Computed values

| compound | space group | system | functional | result |
|---|---|---|---|---|
| EuGaPd | Pnma, orthorhombic | - | PBE | crystal density 8.48 g cm⁻³; energy above the convex hull of competing phases -38 meV/atom; cohesive energy 3.53 eV/atom; electronic DOS g(E$_F$) 0.99 per eV per atom |
| CsMgNpS$_3$ | Cmcm, orthorhombic | - | r2SCAN | crystal density 4.50 g cm⁻³; cohesive energy 4.44 eV/atom |
| B$_2$HfNiO$_6$ | R$\bar{3}$, rhombohedral | - | PBE | crystal density 5.95 g cm⁻³; energy above the convex hull of competing phases 49 meV/atom; cohesive energy 6.58 eV/atom |
| GaGdIr$_3$Y | R3m, rhombohedral | - | PBE | crystal density 13.53 g cm⁻³; energy above the convex hull of competing phases 14 meV/atom; cohesive energy 6.22 eV/atom; electronic DOS g(E$_F$) 0.55 per eV per atom |
| GeMn$_2$Pd$_5$ | P4/mmm, tetragonal | - | PBE | crystal density 9.88 g cm⁻³; energy above the convex hull of competing phases 56 meV/atom; cohesive energy 4.08 eV/atom; electronic DOS g(E$_F$) 0.33 per eV per atom |
| Cs$_2$Pb$_5$Pd | I4/mcm, tetragonal | - | r²SCAN+rVV10 | crystal density 7.23 g cm⁻³; energy above the convex hull of competing phases 62 meV/atom; cohesive energy 2.94 eV/atom; electronic DOS g(E$_F$) 0.32 per eV per atom |
| Cd$_2$Hg | P$\bar{3}$m1, trigonal | spin-unpolarized | r2SCAN | crystal density 10.24 g cm⁻³; cohesive energy 0.83 eV/atom; electronic DOS g(E$_F$) 0.35 per eV per atom |
| SrMg3GeN4 | Cm | - | r2SCAN | crystal density 4.07 g cm⁻³; energy above the convex hull of competing phases 66 meV/atom; cohesive energy 4.16 eV/atom |
| AsBiSnTe | P2$_1$/m, monoclinic | - | rev-vdW-DF2 | crystal density 7.52 g cm⁻³; energy above the convex hull of competing phases 29 meV/atom; electronic DOS g(E$_F$) 0.05 per eV per atom |
| GaNi$_3$Sc$_3$Si$_2$ | P$\bar{6}$2m, hexagonal | - | r2SCAN | crystal density 5.40 g cm⁻³; energy above the convex hull of competing phases 60 meV/atom; cohesive energy 5.02 eV/atom; electronic DOS g(E$_F$) 0.55 per eV per atom |
| Ge$_2$IrSiTh | Imm2, orthorhombic | - | r2SCAN | crystal density 10.46 g cm⁻³; energy above the convex hull of competing phases 70 meV/atom; cohesive energy 5.81 eV/atom; electronic DOS g(E$_F$) 0.31 per eV per atom |
| CaCoNi$_3$O$_8$ | C2/m, monoclinic | - | r²SCAN+U | crystal density 4.49 g cm⁻³ |